r2SCAN + Boltzmann transport with a constant mean free path run on maslovite (BiPtTe), r2SCAN-relaxed structure (remark: not checked against measurements; without dispersion, so weakly bound layers or chains may lie too far apart) finished: transverse ordinary magnetoresistance Δρ/ρ0 (three-axis mean, B × mean free path = 100 T·nm) = 1.4 %, transverse ordinary magnetoresistance Δρ/ρ0 (three-axis mean, B × mean free path = 1000 T·nm) = 46 %, longitudinal orbital MR (three-axis average, field × mean free path = 100 T nm) = 0.76 %, longitudinal orbital MR (three-axis average, field × mean free path = 1000 T nm) = 29 %